Computed values

Q: What does LAK on r2SCAN geometries give for an O atom (bonded to 2 Ga and 1 Zn at 1.82 to 2.00 Å) in amorphous InGaZnO4 (defect-free, quenched sample 2) (remark: such values missed their lab check; a learned potential made the glass)?
A: The quadrupole coupling C_Q of ¹⁷O is 4.01 MHz.

Q: What does PBE0-D3(BJ)/SMD//B3LYP-D4 give for the aqueous cleavage of the Ge-Ge bond of GeH2(GeH3)-GeH3 (a cluster model of germanium) by NH3 (3 further explicit waters, etchant at 1 mol/L, direct path with no adduct) (remark: this method missed its lab check; the change with temperature is unreliable; ωB97M-V's barriers for Ge and SiGe are far above those from measured etch rates)?
A: The log10 of the Eyring rate per bond in s⁻¹ (80 °C, 1 mol/L of etchant) is -11.2.

Q: What does r2SCAN+rVV10 give for an unsupported (011) nanosheet comprising 8 cationic layers of orthorhombic Pca21-Hf0.5Zr0.5O2 (Ps along c, interleaved Hf and Zr atomic layers, double-sided H2O adsorption, 1 per side per 37 Å² cell) (remark: not checked against measurements; it may have no barrier to the lower form; only metastable)?
A: The mean bond length in cation layer 7 (counted from the polarization's positive face) is 2.128 Å and the mean bond length in cation layer 8 (counted from the polarization's positive face) is 2.093 Å.

Q: What does DFT-LDA give for the polar Pca2₁ phase of HfO2 with 3.12 cat.% Ba and compensating vacancies on 1.56% of O sites ((111) film with εxx = εyy = -2% in the film plane, one Hf31BaO63 SQS supercell, all polar units switched together via the tetragonal phase) (remark: the same calculation in r2SCAN+rVV10 missed its lab check; the tetragonal structure is no minimum here, so the path may pass by others; real films switch at far lower fields)?
A: The intrinsic coercive field from the path's steepest slope (forward) is 14.0 MV/cm and the intrinsic coercive field from the path's steepest slope (backward) is 9.3 MV/cm.

Q: What does r2SCAN+rVV10 give for the reaction MoOCl4 → MoOCl3* + Cl* (dissociative adsorption) on Al(111) clean surface (surface supercell of 1.10 nm²) (remark: a structure isn't fully relaxed)?
A: The Mo-Cl distance at the transition state (a bond that the reaction breaks) is 2.90 Å and the lower bound on the transition state's imaginary frequency is 67 cm-1.

Task: estimate the LAK + Boltzmann transport with a constant mean free path result for cubic LuPd2Sn (Fm-3m) (r2SCAN-relaxed structure) (remark: not checked against measurements).
Answer: transverse orbital magnetoresistance Δρ/ρ (averaged over three axes, with field times mean free path at 100 T nm) 1.1 %, transverse orbital magnetoresistance Δρ/ρ (averaged over three axes, with field times mean free path at 1000 T nm) 32 %, longitudinal orbital magnetoresistance Δρ/ρ (averaged over three axes, with field times mean free path at 100 T nm) 0.76 % and longitudinal orbital magnetoresistance Δρ/ρ (averaged over three axes, with field times mean free path at 1000 T nm) 21 %

Task: estimate the LDA + Kubo-Greenwood on PBEsol geometries result for randomly placed Si atoms on W sites in tetragonal W2N (I41/amd) (6.2 defects per 100 lattice sites, i.e. 9% of the W sublattice, static lattice, directionally averaged) (remark: not checked against measurements; many defects may have changed form on relaxing).
Answer: residual resistivity 113 μΩ cm and residual resistivity per defect concentration 18 μΩ cm per % of sites

Task: estimate the HSE06 hybrid DFT result for O-vacancy defect near the interface of an amorphous HfO2 film on amorphous InGaZn4O7 (1.8 Å into the amorphous InGaZn4O7 from interface 1, total charge +2, reaction: H in the O vacancy + H on a nearby anion → the vacancy + H2) (remark: one path at one site in one model; the reactants have a lower arrangement; not checked against measurements).
Answer: forward barrier 1.07 eV and reaction energy (final less initial state) 0.91 eV